Computed values

r2SCAN+U predicts that B2 Fe1 O6 Ti1 [P1] has a computed direct gap Eg^dir of 1.99 eV. r²SCAN gives C3 Cr4 Nb1 [R-3m] a bulk modulus of 154 GPa. r2SCAN+U+rVV10 gives Mn1 O6 Sn1 V1 [P21/c] a computed band gap of 0.32 eV. r²SCAN predicts that Co3 Rh1 Si2 [Pmn21] has a V/N of 11.3 Å^3/atom.